DFT results

Formula	Symmetry	Functional	Volume [Å³ per atom]
Lu2CuAl3	P3m1	rev-vdW-DF2	19.2